{"compound": "Rh(cod)Cp adsorbed on Rh(211) precovered with 1.1 (Cp) per nm²", "system": "1.78 nm² cell, cod: 1,5-cyclooctadiene", "method": "rev-vdW-DF2", "shortest bond from adsorbate Rh to surface Rh [Å]": 2.68, "shortest bond from adsorbate C to surface Rh [Å]": 2.03, "longest Rh-C bond length within the adsorbate [Å]": 2.23, "longest C-C bond length within the adsorbate [Å]": 1.54}
{"compound": "ZnF2(110) surface with one added formula unit of ZnF2", "system": "ligand transfer F* + AlCl(CH3)2 → CH3* + AlFCl(CH3), which hands CH3 to the added Zn atom (originally bonded to 5 F), lateral cell area of 1.65 nm²", "method": "ωB97M-V//r²SCAN+rVV10", "remark": "r2SCAN+rVV10 missed its lab check on barriers; a higher saddle may lie on the way; a more strongly bound state lies off this path; a surface atom is also pulled from its site", "overall barrier (largest rise from any state to a later one, desorption included) [eV]": 2.04}
{"compound": "bimolecular gas-phase exchange Mo(CH3)3Cl2 + Al(CH3)3 → Mo(CH3)4Cl + Al(CH3)2Cl", "method": "PW6B95-D3(BJ)//ωB97X-D3(BJ)", "remark": "not checked against measurements", "reaction enthalpy at 298 K [kJ/mol]": -23.9}
{"compound": "F-decorated O vacancy near the interface of amorphous ZrO2 on amorphous Al2O3", "system": "a-Al2O3 side of interface 1, d = 5.2 Å", "method": "r²SCAN", "remark": "one site in one model; a nearby site is lower; a lower state of another sort isn't counted; not checked against measurements", "binding energy (positive if bound) relative to interstitial F 5.5 Å into the amorphous Al2O3 (Fermi level at mid-gap of amorphous ZrO2) [eV]": 3.66, "binding energy (positive if bound) relative to interstitial F 5.5 Å into the amorphous Al2O3 (Fermi level at the CBM of amorphous ZrO2) [eV]": -0.34}